With OFR2, we obtain for V4ZnAlC2 (space group P-6m2) (+3% uniaxial strain along [1-100]) an electronic density of states near the Fermi level (within about 0.2 eV) of 0.594 states/eV per atom.
Calculations on Ca2Au4Zn3Ga (space group P-4m2) (-4.5% uniaxial strain along [110], other dimensions held) with DFT-PBEsol (remark: doubtful) yield an electronic density of states near the Fermi level (within about 0.2 eV) of 0.402 states/eV per atom.
With HSE06+D3(BJ), we obtain for W2N3 (space group P63/mmc) (at 1.5 GPa) an electronic density of states near the Fermi level (within about 0.2 eV) of 0.269 states/eV per atom.
With WC, we obtain for Mo3Ir (space group Pm-3n) an electronic density of states near the Fermi level (within about 0.2 eV) of 1.210 states/eV per atom.
With MS-B86bl, we obtain for Nb2AuC (space group P63/mmc) (+1% biaxial strain in the (11-20) plane) an electronic density of states near the Fermi level (within about 0.2 eV) of 0.522 states/eV per atom.
With HSE12s, we obtain for Pt2Cu3Al5 (space group P4/mmm) (+3.6% uniaxial strain along [110]) an electronic density of states near the Fermi level (within about 0.2 eV) of 0.214 states/eV per atom.
With v2-sregTM, we obtain for Zr2Ti2CN3 (space group R3m) an electronic density of states near the Fermi level (within about 0.2 eV) of 0.353 states/eV per atom.
Calculations on Zr3Ti3Sn2Ge (space group P-62m) with optB88-vdW yield an electronic density of states near the Fermi level (within about 0.2 eV) of 0.575 states/eV per atom.
With optPBE-vdW, we obtain for W4CuAgGa2 (space group Pm) (-1.5% biaxial strain in the (001) plane) an electronic density of states near the Fermi level (within about 0.2 eV) of 0.447 states/eV per atom.
With OFR2, we obtain for Gd2CuO4 (space group I4/mmm) an electronic density of states near the Fermi level (within about 0.2 eV) of 0.100 states/eV per atom, a DOS spin polarization near EF of 2.84 % and a highest spin magnetic moment among all atomic sites of 6.640 μB.
Calculations on TiRu4Ge3 (space group Pmmm) with DFT-HSE06 yield an electronic density of states near the Fermi level (within about 0.2 eV) of 0.147 states/eV per atom.
Calculations on Mo2ZnC (space group R-3m) with DFT-HSE06 yield an electronic density of states near the Fermi level (within about 0.2 eV) of 0.522 states/eV per atom and a Fermi velocity averaged over the Fermi surface of 5.045 10⁵ m/s.
Calculations on GaAl3AsSb3 (space group P3m1) (-1% biaxial strain in the (10-10) plane) with DFT-r2SCAN (remark: doubtful: the k-mesh, or the interpolation on it, may be too coarse) yield an electronic density of states near the Fermi level (within about 0.2 eV) of 0.020 states/eV per atom.
With DFT-r2SCAN, we obtain for fcc Fe (space group Fm-3m) (-1.5% uniaxial strain along [110]) an electronic density of states near the Fermi level (within about 0.2 eV) of 0.805 states/eV per atom, a Fermi velocity averaged over the Fermi surface of 4.530 10⁵ m/s, a DOS spin polarization near EF of -66.95 %, a highest spin magnetic moment among all atomic sites of 2.835 μB, an energy relative to the unstrained structure of -18.56 meV per atom and a uniaxial stress (tension positive) of 7.199 GPa. Experiment gives unstrained Fe (γ, Fm-3m) an ordered moment of 0.7 μB (for Fe, neutron diffraction).
Calculations on TaPdNi2 (space group P4/mmm) with PBEsol+SOC yield an electronic density of states near the Fermi level (within about 0.2 eV) of 1.256 states/eV per atom.
Calculations on TiVO4 (space group I-4m2) (+1.5% biaxial strain in the (001) plane) with DFT-PBEsol yield an electronic density of states near the Fermi level (within about 0.2 eV) of 0.528 states/eV per atom, a DOS spin polarization near EF of 88.03 %, a highest spin magnetic moment among all atomic sites of 0.875 μB, an energy relative to the unstrained structure of 4.502 meV per atom and a mean biaxial stress (tension positive) of 4.677 GPa.
With DFT-PBEsol, we obtain for VIn2AlO6 (space group R3) an electronic density of states near the Fermi level (within about 0.2 eV) of 0.557 states/eV per atom, a DOS spin polarization near EF of 98.22 % and a highest spin magnetic moment among all atomic sites of 1.460 μB.
Calculations on TaV3Ni4 (space group Pmm2) (on the lattice of TaV3Pd4) with DFT-r2SCAN yield an electronic density of states near the Fermi level (within about 0.2 eV) of 0.835 states/eV per atom.
With DFT-r2SCAN, we obtain for HfPdAg (space group I4mm) (-0.5% uniaxial strain along [110]) an electronic density of states near the Fermi level (within about 0.2 eV) of 0.342 states/eV per atom, a Fermi velocity averaged over the Fermi surface of 5.660 10⁵ m/s, an energy relative to the unstrained structure of 0.348 meV per atom and a uniaxial stress (tension positive) of -1.176 GPa.
With DFT (LDA), we obtain for MoIr3Co2 (space group P-6m2) (on the lattice of MoCu3Co2) an electronic density of states near the Fermi level (within about 0.2 eV) of 1.046 states/eV per atom, a DOS spin polarization near EF of 0.78 % and a highest spin magnetic moment among all atomic sites of 1.294 μB.
Calculations on LaCoAuGa2 (space group P4/nmm) with DFT-PBEsol yield an electronic density of states near the Fermi level (within about 0.2 eV) of 0.824 states/eV per atom.
With DFT-PBEsol, we obtain for MnAl6Sn2 (space group P-62m) an electronic density of states near the Fermi level (within about 0.2 eV) of 0.300 states/eV per atom, a DOS spin polarization near EF of 2.59 %, a highest spin magnetic moment among all atomic sites of 0.632 μB, a magnetocrystalline anisotropy energy (positive for an easy axis) of 0.001 meV per atom, a magneto-crystalline anisotropy energy (MAE) per volume (positive values favour an easy axis) of 0.011 MJ/m³ and an orbital moment of the most magnetic element of 0.002 μB.
Calculations on Cs2NaZnF6 (space group Fm-3m) (+1% biaxial strain in the (111) plane) with TASK (remark: doubtful: the average over energy may be far from the value at the Fermi level itself, and can even change the other way) yield an electronic density of states near the Fermi level (within about 0.2 eV) of 0.977 states/eV per atom.
With DFT-r2SCAN, we obtain for GaAlNAs (space group Pmm2) an electronic density of states near the Fermi level (within about 0.2 eV) of 0.111 states/eV per atom.